We ran r²SCAN+rVV10 on an unsupported (100) nanosheet comprising 6 cationic layers of antipolar Pbca-ZrO2 (indexed on a 10.1 × 5.3 × 5.1 Å cell, with 2 H2O taken up on each face per 27 Å² cell) (remark: not checked against measurements) and found that its average Bader charge per cation in cation layer 1 from each surface, both sides averaged is 2.69 e, its average Bader charge per cation in cation layer 2 from each surface, both sides averaged is 2.68 e and its average Bader charge per cation in cation layer 3 from each surface, both sides averaged is 2.68 e.
We ran DFT-r2SCAN on a Ga atom (bonded to 4 O; 2.85 Å from the defect) at interstitial H (charge -1; as H on metal; nearest metals Zn at 1.6 Å, In at 1.9 Å, Ga at 2.8 Å, In at 2.9 Å and In at 2.9 Å) in non-crystalline In–Ga–Zn oxide with [In]:[Ga]:[Zn] = 1:2:1 (remark: not checked against measurements; a learned potential made the glass; usually not the lowest form at this charge; without the cell's charged background, about 0.2 eV higher per unit of positive charge; with the core hole its sign may differ) and found that its initial-state contribution to the Ga 1s binding energy shift from the average over Ga atoms in the defect-free film is -0.11 eV and its defect-induced initial-state shift in the Ga 1s binding energy of the same atom is -0.43 eV.